| crystal | system | functional | remark | result |
|---|---|---|---|---|
| Ge(001)-(2×1) with all other surface sites capped by Cl | reaction C2H2(g) → C2H2* (addition to dangling bonds; one C atom bonds to each site) at the two atoms of one dimer (bare Ge and bare Ge), 2.56 nm² cell | r2SCAN+rVV10 | this method missed its lab check on barriers | Ea (relative to the adsorbed state) 0.26 eV; transition-state energy relative to the separated reactants -0.63 eV; activation energy for the back reaction 1.63 eV |
| (101) surface of α-cristobalite SiO2 with 4.9 Q³ silanols per nm² | reaction Ge-O-H* + TiCl4 → Ge-O-TiCl3* + HCl (next cycle's ligand exchange; following O-H* + GeCl4 → O-GeCl3* + HCl and then O-GeCl3* + H2O → O-GeCl2(OH)* + HCl and then O-GeCl2(OH)* + H2O → O-GeCl(OH)2* + HCl and then O-GeCl(OH)2* + H2O → O-Ge(OH)3* + HCl; the grafted Ge is bonded to one O of the surface), 1.63 nm² cell | HSE06-D3(BJ)//r2SCAN+rVV10 with a ωB97M-V cluster correction | r2SCAN+rVV10 missed its lab check on barriers | forward barrier from the adsorbed state 0.90 eV; transition-state energy relative to the separated reactants 0.00 eV; activation barrier for the reverse reaction, starting from the adsorbed products 0.92 eV; effective activation barrier E_eff (maximum height of any state above any preceding state, desorption included) 0.90 eV |
| a-Al2O3 with F at an areal density of 7.2 × 10¹⁴ cm⁻² | etch step HBr(g) → Br (on 1 Al) + H (on 1 O), with the surface's O-Al and O-Al parted (HBr splitting its H-Br bond, starting over Al and O), 1.11 nm² cell | RPBE//r2SCAN+rVV10 | not checked against measurements; a lower path may exist; a surface atom is also pulled from its site; one patch of a glass that a learned potential made; the surface is metastable, as it has a lower form | forward barrier from the adsorbed state 0.45 eV; transition-state energy relative to the separated reactants 0.22 eV; energy barrier for the reverse reaction 1.17 eV |
| pristine NiAl(110) surface | etch step CH3Cl(g) → CH3 (on 1 Al) + Cl (on 1 Al and 2 Ni) (CH3Cl breaking its C-Cl bond), 0.92 nm² cell | RPBE//r2SCAN+rVV10 | not checked against measurements | activation energy Ea, referenced to the adsorbed state 0.95 eV; transition-state energy relative to the separated reactants 1.07 eV; energy barrier for the back reaction 1.29 eV; effective activation energy Ea,eff (largest uphill climb from any state to a later one) 1.07 eV |
| clean GaAs(110) | etch step (*AsH)(*F)GaF2 → the surface without it + GaF3(g) (GaF3 leaving; once the site has reacted with 3 HF), 1.35 nm² cell | HSE06-D3(BJ)//r2SCAN+rVV10 | not checked against measurements; it's only for a move to another site; the saddle may be that of another motion | E_act 0.54 eV; Ea,rev (from adsorbed products) 0.50 eV; ΔE_overall (maximum of later-state minus earlier-state energy, incl. desorption) 1.92 eV |
| β-Si3N4(0001) surface with 6.0 NH2 groups and 6.0 NH groups per nm² | etch step (*N)Si(OH)3 + H2O(g) + H2O(g) → *NH + H2O(g) + Si(OH)4(g) (H2O breaking the last Si-N back bond, with a second H2O as the proton's relay; once the site has reacted with 2 H2O), 1.50 nm² cell | HSE06-D3(BJ)//r2SCAN+rVV10 with a CCSD(T) cluster correction | r2SCAN+rVV10 missed its lab check on barriers | forward barrier from the adsorbed state 1.97 eV; transition-state energy relative to the separated reactants 0.86 eV; Ea,rev (from adsorbed products) 2.32 eV |
| hydroxylated rutile SnO2(110) at terminal and bridging OH coverages of 4.7 and 4.7 per nm² | reaction O-H* + O-ZnEt* → (O)2Zn* + C2H6 (later ligand exchange; following O-H* + ZnEt2 → O-ZnEt* + C2H6; the grafted Zn is bonded to one O and one OH of the surface), 1.29 nm² cell | RPBE//r2SCAN+rVV10 | r2SCAN+rVV10 missed its lab check on barriers; sensitive to the slab's thickness | ΔE‡ 1.13 eV; Ea,rev (from adsorbed products) 0.84 eV |
| otherwise clean GaP(110) surface | reaction Al(CH3)2* → AlCH3* + CH3* (decomposition of an adsorbed fragment; the group's CH3 moves to a surface Ga atom that is bonded to its site, and its Al atom bonds to a surface P atom that is two bonds from its site) at two bonded surface atoms (Ga-CH3 and P-Al(CH3)2), 1.25 nm² cell | rev-vdW-DF2//r2SCAN+rVV10 | r2SCAN+rVV10 missed its lab check on barriers; the surface rearranged as it relaxed | Ea from the initial state of the path 0.39 eV; backward energy barrier 0.18 eV |
| otherwise clean AlSb(110) surface | reaction CH3* + H* → CH4(g) (recombinative desorption) at two top atoms that face each other across a trough (Al-CH3 and Sb-H), 1.61 nm² cell | HSE06-D3(BJ)//r2SCAN+rVV10 | r2SCAN+rVV10 missed its lab check on barriers | ΔE‡ 1.09 eV; Ea,rev (from adsorbed products) 1.79 eV |
| hydroxylated anatase-phase TiO2 (001), terminal OH site density 4.7 per nm² | reaction O-Ti(OiPr)3* → O-TiH(OiPr)2* + Me2C=O (β-hydride elimination; following O-H* + Ti(OiPr)4 → O-Ti(OiPr)3* + iPrOH; the grafted Ti is bonded to one O and one OH of the surface), 1.28 nm² cell | HSE06-D3(BJ)//r2SCAN+rVV10 | not checked against measurements; the saddle may be that of another motion | ΔE‡ 2.28 eV; Ea,rev (from adsorbed products) 0.26 eV |
| (100)-oriented HfF4 surface | ligand transfer F* + CH3COOH → CH3COO* + HF, which hands CH3COO to a top Hf atom (originally bonded to 6 F), 1.52 nm² cell | RPBE//r2SCAN+rVV10 | r2SCAN+rVV10 missed its lab check on barriers | activation energy Ea, referenced to the adsorbed state 1.23 eV; transition-state energy relative to the separated reactants 0.56 eV; reverse activation barrier relative to the adsorbed products 0.24 eV |
| non-crystalline AlF3 | ligand transfer F* + Zn(C2H5)2 → C2H5* + ZnF(C2H5), which hands C2H5 to a top Al atom (originally bonded to 5 F), 1.39 nm² cell | HSE06-D3(BJ)//r2SCAN+rVV10 | r2SCAN+rVV10 missed its lab check on barriers; a lower path may exist; one site of one small amorphous model; the barrier may be largely the molecule's release from another site; the saddle may be that of another motion | activation energy Ea, referenced to the adsorbed state 1.04 eV; transition-state energy relative to the separated reactants 0.06 eV; reverse activation barrier relative to the adsorbed products 0.05 eV |